DFT results

With LAK ΔSCF on r2SCAN geometries, we obtain for the nearest metal to an H on metal at an O vacancy holding one H (charge +1) in amorphous mixed oxide of indium, gallium and zinc in the atomic proportions 2:1:1 (remark: not checked against measurements; a learned potential made the glass) a 1σ width of the Ga 2p core-level shift (CLS) distribution for the 8 sites where that species is Ga of 0.24 eV.
With HSE, we obtain for an As dangling bond (backed by one Al, one Ga and one In) with added NH2 near the interface of Al2O3 on As-terminated In0.5Ga0.5As(001) (0.8 Å into the In0.5Ga0.5As from interface 2, the lower As-terminated (001) face of In0.5Ga0.5As against Al2O3) (remark: one site in one model; shallow levels aren't counted; a lower structure may be missing; the passivant also bonds to other atoms) a charge state with the lowest formation energy at every Fermi level in the In$_{0.5}$Ga$_{0.5}$As gap of 0.00 e.
Calculations on rutile GeO$_2$ (P42/mnm) with Mo at 4.17% of the Ge positions and a dopant density of 1.5 × 10²¹ /cm³ (periodic array of neutral dopants, at the undoped r2SCAN lattice, no spin-orbit coupling) with HSE06 on r2SCAN geometries (remark: not checked against measurements) yield a mean energy of the majority-spin Mo d level in the conduction band above the valence band edge of 4.13 eV, a bottom of the majority-spin molybdenum d band within the conduction band above the valence-band edge of 4.11 eV, an upper edge of the majority-spin Mo d band in the conduction band, above the VBM of 4.16 eV, an occupancy of the Mo d level in the conduction band, majority spin of 0.0 % and a Mo contribution to the Mo d level in the conduction band, majority-spin channel of 79 %.
Calculations on the clean Ru(10-10) surface after uptake of 1.1 H atoms/nm² (0.92 nm² cell) with r2SCAN+rVV10 (remark: r2SCAN+rVV10's magnetism here may be an artefact) yield a Bader charge state (average net charge) of newly added H attached to 2 Ru of -0.27 e and a mean H-Ru bond length for added H bonded to 2 Ru of 1.806 Å.